With hybrid DFT (HSE06), we obtain for Re substituting for Ta in wolframite InTaO4 in P2/c (1 in 4) (remark: doubtful: it includes the strain energy of another functional's geometry) a substitution energy E_sub of 6.2 eV.
Calculations on a copper dopant on a tin site (site 2 of 5) in Sn7ZnO8 in No. 38 (site fraction 1/14) with PBEsol+D3(BJ) (remark: doubtful: it includes the strain energy of another functional's geometry) yield a substitution energy E_sub of 2.7 eV.
With PBEsol+D3(BJ), we obtain for Rb2GeClIBr2 in No. 71 a m_e* of 0.09 m₀.
Calculations on Ca2MnRe3O16 in No. 8 with r2SCAN+D3(BJ) (remark: doubtful) yield a m_e* of 8.34 m₀.
Calculations on a two-dimensional crystal of VSnSSe3 in No. 6 (1 monolayer) with BEEF-vdW yield a computed band gap E_g of 0.0 eV.
Calculations on Ti6GeSi2 in P-62m with DFT (r2SCAN) yield a unit-cell edge length a of 6.901 angstrom, a c-axis lattice parameter of 3.459 angstrom, a density of 4.842 g/cm^3, a ⟨d_NN⟩ of 2.594 angstrom and a separation of the closest pair of atoms of 2.512 angstrom.
Calculations on a neutral oxygen vacancy (site 2 of 3) in NaSr2RuO6 in No. 14 (relative to the pure elements, supercell of 40 atoms) with DFT (r2SCAN) yield a defect formation enthalpy ΔH_f of 0.0 eV.
Calculations on an aluminum dopant on a tin site (next to 1 Ag and 5 Sb) in AgSn5Sb4 in No. 69 (site fraction 1/15) with DFT (r2SCAN) yield a unit-cell edge length a of 6.035 angstrom, a length of lattice vector b of 6.050 angstrom, a c-axis lattice parameter of 30.34 angstrom, a ⟨d⟩ from the doped site to its 6 NNs of 2.926 angstrom and a relative variation of the volume per atom of -1.140 %.
Calculations on Sn substituting for Ga in CoGaB2O6 in R-3 (1 in 4) with DFT (r2SCAN) (remark: doubtful: the cells may be in different spin or electronic states, so their differences needn't come from the stated change) yield a substitution energy E_sub of 1.5 eV.
Calculations on a (100)-oriented Hf3Zr2Mn surface in No. 65 (9.7 Å thick) with DFT (r2SCAN) yield a ⟨d_NN⟩ of 2.729 angstrom, a height difference between the highest and lowest nuclei in the film of 7.921 angstrom and a separation of the closest pair of atoms of 2.486 angstrom.
With DFT (PBEsol), we obtain for a tantalum dopant on a calcium site in CaV2O6 in No. 12 (25% Ta doping) a ⟨d⟩ from the doped site to its 6 NNs of 1.978 angstrom.
With BEEF-vdW, we obtain for a neutral calcium antisite on the copper site (4-fold site) in Ca2Cu3ZnGe4 in No. 115 (calculated in a cell of 30 atoms) a density of electronic states g(E) within roughly 0.4 eV on either side of the Fermi level of 0.333 states/eV per atom.
With hybrid DFT (HSE06), we obtain for a (010)-oriented Na3BrI2 surface in No. 71 (9.4 Å thick) a computed minimum direct band gap of 4.557 eV.
Calculations on a (100)-oriented ZrIrPtZn surface in No. 119 (6.1 Å thick) with DFT (PBEsol) yield a workfunction of 4.4 eV.
With DFT (r2SCAN), we obtain for a (101)-oriented V2Pt surface in No. 139 (12.9 Å thick) a density of electronic states g(E) within roughly 0.2 eV on either side of the Fermi level of 0.945 states/eV per atom.
With DFT (PBEsol), we obtain for an aluminum dopant on a silver site in φ-AgIn2 in No. 140 (site fraction 1/8) a density of electronic states g(E) within roughly 0.4 eV on either side of the Fermi level of 0.366 states/eV per atom.